formula, system, functional, remark, mean effective coordination number of Ti, mean bond length of Ti [Å], mean Bader charge of Ti [e], mean change in the bond vectors far from the dopants [Å]
a free-standing (111) film of 6 cation layers cut from polar orthorhombic (Pca21) Hf0.5Zr0.5O2, "polar axis c, Hf and Zr in alternate planes, with 1 × (OH⁻ added on the positive face and H⁺ added on the negative face), doped with 1 Ti for Hf per 45 Å² cell, dopants in the outermost cation layer at the polarization's negative face", r²SCAN+rVV10, not checked against measurements, 5.3, 1.975, 2.31, 0.00